1. amorphous SiO2 with 4.1 OH per nm², (tert-butylimido)tris(dimethylamido)tantalum adsorbed, 1.45 nm² cell: r2SCAN+rVV10 (remark: not checked against measurements; one patch of a glass that a learned potential made; the slab has a lower form) energy change on adsorption of the intact molecule (negative if bound) -1.41 eV